First-principles data

crystal & space group & functional & remark & formation energy [eV/atom] \\
\hline
TaW7 & I4/mmm & DFT-PBEsol & - & -0.06 \\
HfMoSn$_{2}$S$_{8}$ & C2/m & MACE-MPA-0 (machine-learned potential) & - & -0.69 \\
TaMoS$_{2}$Te$_{2}$ & R3m & DFT (LDA) & doubtful: it includes the strain energy of another functional's geometry & -0.72 \\
CuC2N3 & Cmcm & PET-MAD-S 1.6+D3(BJ) (machine-learned potential) & - & 0.28 \\
Sc4PdCo3 & R-3m & DFT-PBEsol & - & -0.48 \\
RuTeCl & P1 & PET-MAD-S 1.6 (machine-learned potential) & doubtful: it includes the strain energy of another functional's geometry & -0.34 \\
Ca$_{4}$SnGeSe$_{6}$ & C2/m & DFT-HSE06 & - & -1.54 \\
Rb2InBiI6 & R3 & DFT-r2SCAN & - & -1.15 \\
HfZrB & P2/m & vdW-DF3-opt1 & doubtful: it includes the strain energy of another functional's geometry & -0.50 \\
GdAgOS & P4/nmm & MACE-MPA-0 (machine-learned potential) & - & -1.97 \\
Ba2NiAg3Si2 & P3m1 & optB86b-vdW & doubtful: it includes the strain energy of another functional's geometry & -0.20 \\
SrScSb & I4/mmm & DFT-r2SCAN & - & -0.96 \\
CaRh$_{3}$Ge$_{2}$ & P6/mmm & OFR2 & - & -0.70 \\
Hf2TiSe6 & R-3 & rMS-RPBEl & doubtful: it includes the strain energy of another functional's geometry & -1.21 \\
GaAl$_{2}$B$_{2}$Sb$_{5}$ & R3m & PET-MAD-S 1.6 (machine-learned potential) & - & 0.13 \\
La3Pd4Cd4 & Immm & optB88-vdW & doubtful: it includes the strain energy of another functional's geometry & -0.68 \\